a mean-field microkinetic model on optB88-vdW//rev-vdW-DF2 (worse than guessing on published processes) predicts that molybdenum thermal ALD on Mo(110), metal precursor MoBr4, co-reactant 1,3-C6H8 (1,3-cyclohexadiene) (doses: 10 Pa for 2 s then 100 Pa for 10 s, with 5 s purges, chd: 1,3-cyclohexadiene) (remark: this model missed its lab check; no growth of Mo; that may be false, as this functional puts deposition too far uphill) has a net growth per cycle of molybdenum at a deposition temperature of 200 °C of 0.00 atoms/nm², a net growth per cycle of molybdenum at a deposition temperature of 300 °C of 0.00 atoms/nm² and a net growth per cycle of molybdenum at a deposition temperature of 400 °C of 0.022 atoms/nm².